Calculated properties

[r2SCAN meta-GGA] TiV3O8 (P2/m), at 10 GPa: total magnetic moment per atom = 0.25 μB per atom
[rSCAN] tetragonal O6Sn2TiZr (P4mm): hole eff. mass (directional harmonic avg.) = 0.502 m_0
[DFT (PBEsol)] Bi4S3Te3, nanosheet: ionization potential (IP) = 5.47 eV
[DFT (PBEsol)] rhombohedral Mg3O8Sn2Zn (R-3m), uniaxial strain ∥ [0001]: +1.6%, transverse dimensions constant: E(ε) − E(0) = 2.203 meV atom⁻¹, stress along the uniaxial loading direction (positive for tension) = 4.286 GPa
[r2SCAN meta-GGA] monoclinic AlGa2InP4 (Pm): calculated band gap = 1.47 eV
[DFT (PBEsol)] monoclinic GeHf5N8 (Pm) (remark: doubtful): electron effective mass = 0.45 m_0
[DFT (PBEsol)] monoclinic Hf2O9Pb3Ti (Pm) (remark: doubtful): electron effective mass = 0.32 m_0
[PET-OMat-S (machine-learned potential)] PbSi3C2Ge2 (Pm): atomic volume = 17.0 A^3/atom